Computed values

[DFT (r2SCAN)] LiYGe [Pnma]: volume per atom = 20.2 Å3/atom
[DFT (PBEsol)] CaAu5 [P6/mmm]: formation enthalpy = -0.40 eV per atom